Computed values

At the DFT-PBEsol level, a one-monolayer-thick SnS nanosheet adopting the SnS structure type (at +4% strain along the armchair axis with the other axis held, relaxed from a polar start) (remark: not checked against measurements) shows a lattice parameter in the armchair direction of 4.251 Å, a zigzag lattice constant of 4.045 Å, a thickness measured from the bottom atomic plane to the top atomic plane of 2.79 Å, a polar displacement of the metal atoms along the armchair direction of 0.298 Å, an in-plane component of the 2D polarization of 255 pC/m and a cation effective charge over the full polar displacement of 4.6 e.
According to DFT (r2SCAN), an SnS-type monolayer of GeSe (at +4% biaxial strain, relaxed from a polar start) (remark: not checked against measurements) has a lattice parameter in the armchair direction of 4.943 Å, a zigzag lattice constant of 3.903 Å, a thickness measured from the bottom atomic plane to the top atomic plane of 2.60 Å, a polar displacement of the metal atoms along the armchair direction of 0.772 Å, an in-plane component of the 2D polarization of 488 pC/m and a cation effective charge over the full polar displacement of 3.8 e.
According to DFT (LDA), monolayer GeS in the SnS structure (at +4% biaxial strain, relaxed from a polar start) (remark: not checked against measurements) has a lattice parameter in the armchair direction of 4.123 Å, a zigzag lattice constant of 3.864 Å, a thickness measured from the bottom atomic plane to the top atomic plane of 2.41 Å, a polar displacement of the metal atoms along the armchair direction of 0.440 Å, an in-plane component of the 2D polarization of 375 pC/m and a cation effective charge over the full polar displacement of 4.2 e.
According to DFT (LDA), monolayer SnSe in the SnS structure (at +4% biaxial strain, relaxed from a polar start) (remark: not checked against measurements) has a lattice parameter in the armchair direction of 4.365 Å, a zigzag lattice constant of 4.366 Å, a thickness measured from the bottom atomic plane to the top atomic plane of 2.68 Å, a polar displacement of the metal atoms along the armchair direction of 0.290 Å, an in-plane component of the 2D polarization of 228 pC/m and a cation effective charge over the full polar displacement of 4.7 e.
At the r2SCAN+rVV10 level, monolayer SnTe in the SnS structure (at -4% biaxial strain, relaxed from a polar start) (remark: not checked against measurements; it has no polar well) shows a lattice parameter in the armchair direction of 4.421 Å, a zigzag lattice constant of 4.321 Å, a thickness measured from the bottom atomic plane to the top atomic plane of 3.20 Å, a polar displacement of the metal atoms along the armchair direction of 0.001 Å, a 2D stress in the armchair direction (tensile positive) of -2.78 N/m and a 2D stress in the zigzag direction (tensile positive) of -3.34 N/m.